{"compound": "aqueous [Sn(C₃H₄N₂)(H₂O)₃]²⁺ ion", "system": "distorted seesaw, singlet, ligand bound by 1 ring N, protonated at ring N; ligand, in any protonation state: pyrazole", "method": "B3LYP-D4/C-PCM with no outer waters", "bond distance from Sn to the endocyclic N atom of the ligand [Å]": 2.270, "distance from Sn to the nearest coordinated water oxygen [Å]": 2.326, "longest Sn–OH2 bond length [Å]": 2.472}